tetragonal AlNi₁₂Si₃ in P4/mmm, Pt on the Ni site (site 3 of 5), dopant: Pt, 4.17% / TASK / near-Fermi-level density of states (DOS, window half-width ≈ 0.4 eV): 0.767 states/eV per atom
trigonal PdCsO₆I in P312 / HSE06 / theoretical energy gap: 3.37 eV
rock-salt PbTe in Fm-3m, (110) surface, 9.1 Å film / r²SCAN / theoretical energy gap: 1.20 eV; vs experiment: bulk PbTe (Fm-3m): band gap = 0.3 eV (approximate)
Hf4BiAsP2 in P-6m2, Ta substituting for Hf (3-fold site), 1 in 16 / rMS-RPBEl / near-Fermi-level density of states (DOS, window half-width ≈ 0.4 eV): 0.251 states/eV per atom
tetragonal Al₈CuCoRu₆ in P4/mmm, neutral vacancy on the Ru sublattice (site 4 of 4), 32-atom supercell / r²SCAN (remark: doubtful) / near-Fermi-level density of states (DOS, window half-width ≈ 0.4 eV): 0.500 states/eV per atom
Ti5Ta2Nb in Fmm2, neutral Ta-on-Nb antisite, 32-atom cell / r²SCAN / average outward displacement of the defect's nearest neighbors: -0.005 Å / maximum host-atom displacement Δr_max: 0.027 Å
tetragonal EuC₂ in I4/mmm, (100) slab, 5.7-Å-thick slab / HISS / near-Fermi-level density of states (DOS, window half-width ≈ 0.2 eV): 0.264 states/eV per atom / spin polarization near the Fermi level: 49.58 % / maximum site-projected spin moment: 6.862 Bohr magnetons
tetragonal TaNiO₄ in I4₁md / r²SCAN / maximum site-projected spin moment: 0.992 Bohr magnetons
tetragonal Sn₂CdBeAs₄ in I4̄, (100) slab, 8.7-Å-thick slab / r²SCAN+rVV10 / IP: 4.86 eV
tetragonal Al₅P₄Sb in I4̄, S on the P site, on 1 of 16 sublattice sites / HSE06 / theoretical largest spacing between adjacent energy levels near the Fermi level: 1.965 eV / theoretical energy separation between the highest filled and lowest empty states: 0.000 eV
rhombohedral Sn₃AgCu₂Sb₃ in R3 / HSE06 / theoretical energy gap: 0.00 eV
LaSb, film with its surfaces parallel to the (110) planes, around 15 Å in thickness / HSE03 / theoretical energy gap: 0.00 eV
tetragonal Bi₂La₂Cs₂S in I4/mmm / PBEsol (remark: doubtful: it relaxed to a cell whose proportions differ from the given one's by over 8%) / atomic volume: 42.2 Å3/atom
monoclinic Ga₃Nb₄Ta in C2/c, neutral vacancy on the Nb sublattice, 32-atom supercell / PBEsol / near-Fermi-level density of states (DOS, window half-width ≈ 0.4 eV): 0.676 states/eV per atom
tetragonal KRb₃S₂ in P4̄m2, Bi on the S site, on 1 of 8 sublattice sites / HSE06 / theoretical energy separation between the highest filled and lowest empty states: 0.893 eV / M_tot per cell: 1 Bohr magnetons / maximum site-projected spin moment: 0.603 Bohr magnetons
cotunnite-type MnF₂ in Pnma, (001) slab, 13.7-Å-thick slab / r²SCAN+rVV10 (remark: not the ground state; doubtful: the cells may differ in a second way, such as a distortion that only some of them made, so their differences needn't come from the stated change) / surface energy σ: 0.79 J/m2
tetragonal AgPt₁₂Mg₃ in P4/mmm, neutral Mg on the Pt site (site 3 of 5), 32-atom supercell, referenced to the pure elements / OFR2 (remark: doubtful: it includes the strain energy of another functional's geometry) / formation energy E_f: -0.74 eV
PdCo, film with its surfaces parallel to the (0001) planes, slab thickness ca. 8 Å, Miller indices {111} in the underlying cubic lattice, Ag substitution at the outermost Pd positions / r²SCAN / workfunction: 4.60 eV
TaHf₂S₃Te₃, Sb on the Te site (site 2 of 3) in a sheet, on 1 of 9 sublattice sites / HSE12s / workfunction: 4.76 eV
orthorhombic Pt₈Cr₂V in Immm, (001) slab, 11.5-Å-thick slab / r²SCAN+rVV10 / net magnetic moment μ: 0.63 μB per atom
orthorhombic Ag₃AuMg in Cmcm / r²SCAN / lattice parameter a: 4.032 Å / b: 21.08 Å / cell parameter along the c axis: 4.076 Å / ρ: 10.45 g/cm³ / mean distance to the closest neighbouring atom: 2.867 Å / shortest nearest-neighbor distance: 2.867 Å
monoclinic BiAlSe in P2₁/m, 2D form, thickness of 2 layers / r²SCAN+D3(BJ) / electron affinity: 3.45 eV
Pd2Ni2Zn3 in R-3m, (10-11) surface, 7.0 Å film / TM (remark: doubtful: it includes the strain energy of another functional's geometry) / surface energy σ: 2.10 J/m2
tetragonal Nb₃Ti₂N₅ in I4/mmm, (110) slab, 6.5-Å-thick slab / HSEsol / workfunction: 2.71 eV
triclinic Nb₃TaTi₂ in P1̄, (100) slab, 10.4-Å-thick slab / r²SCAN / surface energy σ: 2.45 J/m2
Cs2IrOCl5 in Cmcm / PBEsol / maximum site-projected spin moment: 0.782 Bohr magnetons
CdAlCl4 in P-1, sheet, 2 layers / PET-MAD-S 1.6+D3(BJ) (machine-learned potential) / energy of cleavage: 0.18 J/m2
monoclinic WMg₄Te₃O₁₆ in C2 / BEEF-vdW / me*: 0.55 m0
gamma-Nb₄N₃, Mg on the Nb site (5-fold site), dopant: Mg, 12.5% / r²SCAN+D3(BJ) / near-Fermi-level density of states (DOS, window half-width ≈ 0.4 eV): 0.338 states/eV per atom
tetragonal Ir₂Nb₂Mg in P4/mbm, Hf on the Nb site, on 1 of 12 sublattice sites / r²SCAN / near-Fermi-level density of states (DOS, window half-width ≈ 0.4 eV): 0.566 states/eV per atom
tetragonal Pd₉ZrHf₂ in P4/mmm, neutral Zr on the Pd site (site 3 of 4), 24-atom supercell / r²SCAN / average outward displacement of the defect's nearest neighbors: 0.036 Å / maximum host-atom displacement Δr_max: 0.072 Å
orthorhombic Sn₃GeO₈ in Pmmm, N on the O site (site 4 of 4), on 1 of 16 sublattice sites / r²SCAN / energy of substitution: 4.68 eV